| formula | symmetry | theory | density of states N(E) averaged over approximately EF ± 0.4 eV [states/eV per atom] |
|---|---|---|---|
| tetragonal MnCr5Si2 | #115 | r2SCAN | 0.718 |